crystal, space group, method, result
Ba-Ga-Al compound Ba4Ga2Al3, C2/m, r2SCAN meta-GGA, magnetic moment 0.12 μ_B/atom
Mg2FeTeO6, P1, r2SCAN+U, mean Fe spin magnetic moment including the spin polarization it induces 4 μ_B
Sr-Mg-Ga-Sn compound SrMgGaSn2, I-4m2, r2SCAN meta-GGA, total DOS at the Fermi energy calculated with SOC 0.32 per eV per atom
Sr-Mg-Cu-Ga compound Sr2MgCu4Ga3, P-4m2, r2SCAN meta-GGA, mean Bader effective charge QB of Sr 1.37 e; mean Bader effective charge QB of Mg 1.40 e; mean Bader effective charge QB of Cu -0.75 e; mean Bader effective charge QB of Ga -0.38 e
Ba2SiTe5, Cm, r2SCAN+rVV10, elastic tensor component C44 4.3 GPa; elastic tensor component C55 1.5 GPa; elastic tensor component C66 11.9 GPa; elastic tensor component C15 -3.0 GPa; elastic tensor component C25 0.8 GPa; elastic tensor component C35 -6.5 GPa
lithium manganese oxide LiMnO4, Cmcm, r2SCAN meta-GGA, elastic tensor component C44 22.9 GPa; elastic tensor component C55 27.1 GPa; elastic tensor component C66 20.1 GPa
barium manganese scandium oxide Ba4Mn3ScO12, R-3m, r2SCAN+U, zz component of the Sc electric-field-gradient tensor in its principal axis system 1.09 ×10²¹ V/m²; quadrupole asymmetry parameter for scandium 0.58; unsigned quadrupole coupling constant (QCC) of Sc 5.77 MHz; highest-frequency Sc NQR line 1.19 MHz
Nb6GeSb, Pm-3, r2SCAN meta-GGA, D(EF) 1.23 per eV per atom
Mn-Pt-Cu compound MnPt6Cu5, P2/m, r2SCAN meta-GGA, NN Pt–Cu separation 2.63 Å; NN Mn–Pt separation 2.66 Å
Co2YGeB, I4mm, r2SCAN meta-GGA, volume-normalised absorption cross-section of a small spherical particle in water over 400–700 nm 16 μm²/μm³; volume-normalised absorption cross-section of a small spherical particle in water over 700–1350 nm 6.9 μm²/μm³
Fe-Cu-Zn compound FeCu4Zn5, P4/mmm, r2SCAN meta-GGA, μ0M 0.23 T; spin polarization P at the Fermi energy -14 %
Zr2NiGeSi, C2/m, r2SCAN meta-GGA, volume per atom 16.4 Å³/atom